DFT results

formula & symmetry & case & functional & remark & calculated E$_{g}$ [eV] & experiment \\
\hline
MgCd$_{6}$ZnS$_{8}$ & #111 & at a pressure of 2 GPa & evGW0@r²SCAN & - & 2.8 & - \\
CFN & #44 & - & HSE06+D3 & - & 7.6 & - \\
LaFe$_{2}$Ge & #194 & - & DFT-HSE06 & doubtful: the cell isn't fully relaxed & 0.0 & - \\
Rb$_{3}$KCu$_{2}$Sb$_{2}$ & #6 & uniaxial [100] strain of -3.6% & DD-RSH-CAM & - & 2.0 & - \\
Mg$_{5}$HgSTe$_{5}$ & #25 & - & DFT-r2SCAN & - & 1.8 & - \\
MgCdHgSe$_{3}$ & #20 & - & MN12-SX & - & 1.5 & - \\
In$_{4}$Te$_{2}$SeS & #160 & - & B1WC & - & 0.8 & - \\
Mg$_{2}$CdHgTe$_{4}$ & #82 & +3% biaxial (001) strain at constant perpendicular cell length & DFT-r2SCAN & - & 1.3 & - \\
Ba3BiAs4 & Immm & +1.5% uniaxial strain along [001] & HISS & - & 0.0 & - \\
C10O10Mn2 & C2/c & - & HSE12s & - & 3.8 & - \\
Sr$_{6}$In$_{2}$O & #225 & - & DFT-HSE06 & - & 0.0 & - \\
Sc4ZrNi5 & P4/mmm & - & DFT-HSE06 & - & 0.0 & - \\
Sr$_{2}$ZrTaO$_{6}$ & #225 & uniaxial [110] strain of -1% & DFT-HSE06 & - & 0.0 & - \\
T1-phase NaNbO$_{3}$ & - & - & WC & - & 1.8 & NaNbO3 (Pbcm): band gap = 3.4 eV (photoconductivity) \\
SnS$_{2}$ & #166 & uniaxial [1-100] strain of +2.4% & HSE06+D3 & - & 2.1 & unstrained SnS2 (hexagonal, P-3m1): band gap = 2.22 eV (300 K) \\
NaTaO$_{2}$ & #194 & - & DD-r²SCANH & - & 2.6 & - \\